Calculated properties

Compound  Space group  Theory  Result
ZrCu3Zn2  P63/mmc  r2SCAN  density of states at the Fermi energy 0.46 per eV per atom
Sr2Au3ZnIn4  P-4m2  r2SCAN  bandgap calculated with spin–orbit coupling (SOC) 0.00 eV
Ti3Ir2Au  P4/mmm  r2SCAN  volume-normalised absorption cross-section of a small spherical particle in water over 400–700 nm 11 μm²/μm³; volume-normalised absorption cross-section of a small spherical particle in water over 700–1350 nm 5.0 μm²/μm³
RbCeAuTe3  Cmcm  r²SCAN+rVV10  effective mass of holes in the a direction 0.46 m0; effective hole mass along the crystallographic c axis 2.1 m0; b-axis hole effective mass 48 m0
CaMnFeSi2  I-4m2  r2SCAN  average volume per atom 16 Å3/atom
RbCrMo2O8  P-3m1  r²SCAN+U  electron band mass 2.30 m0
LaPtPO  P4/nmm  r2SCAN  Bader partial charge averaged over La sites 2.02 e; Bader partial charge averaged over Pt sites -0.45 e; Bader partial charge averaged over P sites -0.21 e; Bader partial charge averaged over O sites -1.36 e
RbS2  I-42d  r²SCAN+rVV10 shifted to the HSE06 gap  photon energy hν at the 1 per micron onset of direct absorption 3.19 eV; calculated energy difference ΔE (absorption onset minus band gap) 0.18 eV; photon energy hν at the 10 per micron onset of direct absorption 3.77 eV; direct optical absorption coefficient α at λ = 589 nm 0.00 per μm; theoretical maximum power conversion efficiency of a 0.5 μm thick solar cell from direct absorption 3.1 %